Simulation summary

rhombohedral VCoNiSi3 (R3m, #160), +1.2% uniaxial strain parallel to [0001] by BLYP -> density of electronic states g(E) within roughly 0.4 eV on either side of the Fermi level 0.570 states/eV per atom
pyrite-type RhSe2 by DFT-PBE -> density of electronic states g(E) within roughly 0.4 eV on either side of the Fermi level 0.668 states/eV per atom
orthorhombic W5Ge3Si7 (Fmm2, #42), (001) in-plane biaxial strain of +2.25% by DFT-PBE -> density of electronic states g(E) within roughly 0.4 eV on either side of the Fermi level 0.173 states/eV per atom, total energy per atom referenced to zero strain 19.49 meV per atom, direction-averaged in-plane stress σip (positive for tension) 9.502 GPa
trigonal SnPd4Te5Se5 (P3m1, #156), uniaxial strain ∥ [1-100]: -2.25%, transverse dimensions constant by DFT (LDA) -> density of electronic states g(E) within roughly 0.4 eV on either side of the Fermi level 0.484 states/eV per atom
orthorhombic NiCdO4 (Imma, #74), pressure: 9 GPa by WC -> density of electronic states g(E) within roughly 0.4 eV on either side of the Fermi level 0.255 states/eV per atom
cubic VO, (110) in-plane biaxial strain of -3% by DFT (LDA) -> density of electronic states g(E) within roughly 0.4 eV on either side of the Fermi level 0.819 states/eV per atom, maximum site-projected spin moment 1.292 Bohr magnetons
monoclinic Nb3AsP2 (Cm, #8), +4.5% biaxial (001) strain at constant perpendicular cell length by LAK -> density of electronic states g(E) within roughly 0.4 eV on either side of the Fermi level 0.256 states/eV per atom
NbMoO4 (C2/m), -2.4% biaxial strain in the (010) plane by DFT (LDA) -> density of electronic states g(E) within roughly 0.4 eV on either side of the Fermi level 0.254 states/eV per atom
orthorhombic MnFe2Pt4Ni5 (Pmmm, #47) by LAK -> density of electronic states g(E) within roughly 0.4 eV on either side of the Fermi level 0.446 states/eV per atom, electron spin polarization in an energy window around EF -35.55 %, maximum site-projected spin moment 3.855 Bohr magnetons
As2InB3N6 (P3m1), at 8 GPa by DFT (r2SCAN) -> density of electronic states g(E) within roughly 0.4 eV on either side of the Fermi level 0.240 states/eV per atom
orthorhombic TaWN2 (Pmm2, #25), Pmm2 chemical order, 17% hetero-pairs by DFT (r2SCAN) -> density of electronic states g(E) within roughly 0.4 eV on either side of the Fermi level 0.321 states/eV per atom
orthorhombic FeMnPtNi (Pmmm, #47), +3% biaxial (001) strain at constant perpendicular cell length by DFT-PBEsol -> density of electronic states g(E) within roughly 0.4 eV on either side of the Fermi level 0.922 states/eV per atom, maximum site-projected spin moment 3.292 Bohr magnetons, direction-averaged in-plane stress σip (positive for tension) 10.79 GPa
monoclinic Pt2Bi3As (P21, #4) by DFT-PBEsol -> density of electronic states g(E) within roughly 0.4 eV on either side of the Fermi level 0.335 states/eV per atom
trigonal PbGe11 (P3m1, #156) by RPBE -> density of electronic states g(E) within roughly 0.4 eV on either side of the Fermi level 0.115 states/eV per atom
RuCo2NiSi8 (C2/m), +0.5% biaxial strain in the (010) plane by revPBE (remark: doubtful: the average over energy may be far from the value at the Fermi level itself, and can even change the other way) -> density of electronic states g(E) within roughly 0.4 eV on either side of the Fermi level 0.393 states/eV per atom
hexagonal Ru11Ni (P-6m2, #187) by DFT-PBEsol -> density of electronic states g(E) within roughly 0.4 eV on either side of the Fermi level 0.871 states/eV per atom
orthorhombic MnFeNi2 (Pmmm, #47), (001) in-plane biaxial strain of -3.6% by DFT-PBEsol -> density of electronic states g(E) within roughly 0.4 eV on either side of the Fermi level 1.002 states/eV per atom, maximum site-projected spin moment 2.551 Bohr magnetons, total energy per atom referenced to zero strain 40.26 meV per atom, direction-averaged in-plane stress σip (positive for tension) -16.86 GPa
monoclinic WMoTe4 (P21/m, #11) by optB88-vdW -> density of electronic states g(E) within roughly 0.4 eV on either side of the Fermi level 0.307 states/eV per atom
tetragonal NbSiO4 (I41md, #109), at the lattice parameters of SiGeO4 by revTPSS (remark: doubtful: a missing or small moment may come from starting with too little spin, or none) -> density of electronic states g(E) within roughly 0.4 eV on either side of the Fermi level 0.329 states/eV per atom
LaFe4Sb12 (Im-3) by DFT-PBE -> density of electronic states g(E) within roughly 0.4 eV on either side of the Fermi level 0.359 states/eV per atom, electron spin polarization in an energy window around EF -21.26 %
Ga4Al2N5P (P3m1), -1.2% biaxial strain in the (0001) plane by DFT-PBE -> density of electronic states g(E) within roughly 0.4 eV on either side of the Fermi level 0.067 states/eV per atom, total energy per atom referenced to zero strain 3.954 meV per atom, direction-averaged in-plane stress σip (positive for tension) -4.115 GPa
VO2(B) (C2/m, #12), strained +2.25% in shear between [010] and [100] by DFT-PBE -> density of electronic states g(E) within roughly 0.4 eV on either side of the Fermi level 0.417 states/eV per atom, electron spin polarization in an energy window around EF 92.45 %, maximum site-projected spin moment 1.169 Bohr magnetons, total energy per atom referenced to zero strain 0.978 meV per atom, shear component of the stress tensor 1.251 GPa
orthorhombic TiMo2ReS8 (Pmm2, #25), (010) in-plane biaxial strain of +1% by DFT (LDA) -> density of electronic states g(E) within roughly 0.4 eV on either side of the Fermi level 0.452 states/eV per atom
monoclinic HfTi3Si4 (P21/m, #11) by DFT-PBE -> density of electronic states g(E) within roughly 0.4 eV on either side of the Fermi level 0.400 states/eV per atom